First-principles data

Task: estimate the HSE06 on r²SCAN geometries result for a Ga atom (with a share of the trapped electrons; neighbours O at 1.85, 1.88 and 1.96 Å; nearest metal In at 2.64 Å; 2.63 Å from the defect) at interstitial H (charge -1; as a hydroxyl; nearest metals Ga at 2.4 Å, Zn at 2.6 Å, Ga at 2.6 Å, In at 2.7 Å and In at 2.9 Å) in a-InGaZnO₄ (cooling rate 3 K/ps) (remark: such values missed their lab check; a learned potential made the glass; metals trap two of the electrons, and in HSE06 such forms are almost never as stable as charge +1; includes a lasting rearrangement of the glass).
Answer: quadrupole coupling C_Q of ⁷¹Ga 23.5 MHz and field-gradient asymmetry η 0.69